Calculated properties

Within r²SCAN+rVV10, the (001) AlHg8SbSi2Te16 surface (P-4) is found to have a γ_surf of 0.32 J/m2.
Within r²SCAN, Sc4SbS2 (Cmcm) is found to have an atomic volume of 20.4 Å³ per atom.
Within r²SCAN+rVV10, ordered In0.9Al0.1Sb0.2As0.8 (P-4) is found to have a total magnetic moment per atom of 0.00 Bohr magnetons per atom.
Within HSE, Ag3As2Cs7I6K2 (R-3m) is found to have a calculated direct band gap of 2.46 eV and a calculated band gap with SOC of 2.12 eV.
Within r²SCAN, Sn9As6OS2 (P31m) is found to have a density of 6.19 g/cc, an E_hull (compound itself excluded from the hull) of 147 meV/atom, an E_coh per atom of 3.24 eV per atom and an electronic density of states at the Fermi level N(EF) of 0.34 per eV per atom.
Within r²SCAN, β-domeykite (copper(I) arsenide) (P63cm) is found to have a B0 of 119 GPa.
RuOsAl2Si (I4mm) was studied in r²SCAN, where its E_form equals -0.68 eV per atom.
GdVO4 (gadolinium orthovanadate) (Ia-3d) was studied in HSE, where its calculated direct band gap equals 4.08 eV.
Within r²SCAN, CuNi16PSeSn4Te (I4mm) (remark: the magnetic order is undecided) is found to have a total magnetic moment per atom of 0.02 Bohr magnetons per atom.
NbSe4Ti (P2/m) was studied in r²SCAN+D4, where its E_form equals -1.13 eV per atom.
BaH2 (barium dihydride) (Fm-3m) was studied in QSGW, where its calculated band-gap energy equals 4.44 eV.
ScO(OH) (scandium oxide hydroxide) (R-3m) was studied in GW (G0W0@r²SCAN), where its calculated band-gap energy equals 6.89 eV.
the (0001) CTh2 surface (P-3m1) was studied in r²SCAN, where its work function Φ equals 3.39 eV.
As6H8Mn7O20 (R-3) was studied in r²SCAN+U+rVV10, where its B0 equals 25 GPa.
the (30-31) CaNi2Zn3 surface (P6/mmm) (non-spin-polarized) was studied in r²SCAN, where its γ_surf equals 1.29 J/m2.
Mo2O11V2 (R-3m) (scheme: MBD-FI, parts: layers) was studied in HSE06+TS (on r²SCAN+rVV10's structures), where its E_exf (HSE06+TS) equals 46.1 meV/Å^2.